Simulation summary

| Crystal | Symmetry | Case | Theory | Remark | Result |
|---|---|---|---|---|---|
| Ca2SiF8 | C2/m | - | SevenNet-0 (machine-learned potential) | - | mean atomic volume 12.8 A^3/atom |
| Y₂ZnGeO₆ | R3 | - | r2SCAN | doubtful | hole effective mass mh* harmonically averaged over directions 1.968 m_0 |
| SrCaAuSb (strontium calcium gold antimonide) | F4̄3m | - | HSE06 | - | incompressibility 43 GPa |
| MgO (magnesium oxide) | P4₂/mnm | - | PBEsol | - | lowest ω_opt(Γ) (< 0 if imaginary) 103.2 1/cm |
| antiperovskite Co₄N | - | - | RPA@PBEsol | doubtful: it includes the strain energy of another functional's geometry | ΔEf 0.10 eV atom⁻¹ |
| Au₂ZnGeS₃Te | Cm | - | SevenNet-0 (machine-learned potential) | doubtful: it relaxed to a cell whose proportions differ from the given one's by over 8% | Voigt–Reuss–Hill shear modulus 6.23 GPa; aggregate Young's modulus Y (VRH) 16.96 GPa; Poisson's ratio νH in the Hill approximation 0.360; isotropic aggregate VP 2.155 km s⁻¹; transverse sound velocity vt of the polycrystalline aggregate 1.007 km s⁻¹; Debye temperature (elastic) 114.6 K |
| NbMo4Pt2Al | P-4m2 | on the lattice of NbMo4Pt2Cu | r2SCAN+SOC | - | density of states within about 0.2 eV of the Fermi energy 0.767 states/eV per atom |
| ordered MgSb₁.₅As₀.₅ | C2 | - | PBEsol | - | isotropic aggregate VP 3.257 km s⁻¹; transverse sound velocity vt of the polycrystalline aggregate 1.688 km s⁻¹; Debye temperature (elastic) 184.7 K |
| Cu₃S₂ (copper sulfide) | R32 | lattice fixed to that of Pd₃S₂ | HSE03 | doubtful: the average over energy may be far from the value at the Fermi level itself, and can even change the other way | density of states within about 0.2 eV of the Fermi energy 0.875 states/eV per atom |
| InAl3Sb2As2 | Cm | +1.6% biaxial strain in the (010) plane, other dimensions held | r2SCAN | - | lowest ω_opt(Γ) (< 0 if imaginary) 45.28 1/cm |
| PbSnS₂ (lead tin sulfide) | P6₃mc | - | rVV10 | doubtful: it relaxed to a cell whose proportions differ from the given one's by over 8% | mean atomic volume 31.0 A^3/atom |
| ordered SnS₀.₈Se₀.₂ | I4/mmm | - | PBEsol | - | Voigt–Reuss–Hill shear modulus 30.67 GPa; aggregate Young's modulus Y (VRH) 78.67 GPa; c11 99.97 GPa; c12 67.01 GPa; c13 14.45 GPa; c33 151.2 GPa |